Crystal & Symmetry & Case & Theory & Superconducting temperature by isotropic Eliashberg theory in r2SCAN, with any correction for spin-orbit coupling [K] \\
\hline
Sc$_{4}$P$_{3}$S & I4/mmm, #139 & - & isotropic Eliashberg theory in r2SCAN & 0.0 \\
Nb$_{3}$Ba$_{2}$KO$_{9}$ & P$\bar{3}$m1, #164 & - & isotropic Eliashberg theory in r2SCAN & 0.0 \\
NiRu3Al4 & Pmmm & - & isotropic Eliashberg theory in r2SCAN & 0.0 \\
rocksalt YAs & Fm$\bar{3}$m, #225 & - & isotropic Eliashberg theory in r2SCAN & 0.0 \\
α-Ti$_{3}$SiC$_{2}$ & - & - & isotropic Eliashberg theory in r2SCAN & 0.4 \\
Zn$_{4}$Y$_{3}$Si$_{4}$ & Immm, #71 & - & isotropic Eliashberg theory in r2SCAN & 0.0 \\
Zn$_{3}$Ni$_{2}$Si & Fd$\bar{3}$m, #227 & - & isotropic Eliashberg theory in r2SCAN & 0.0 \\
Ti$_{8}$CN$_{3}$ & Cmmm, #65 & spin-orbit: if heavy & isotropic Eliashberg theory in r2SCAN & 0.0 \\